We ran GGA-PBEsol on Ni9GaGe2 (space group No. 164) and found that its bulk elastic modulus is 215 GPa.
When zinc orthostannate (space group No. 121) is calculated with GGA-PBEsol, the lowest zone-center optical phonon frequency (negative if imaginary) is 121.8 cm⁻¹.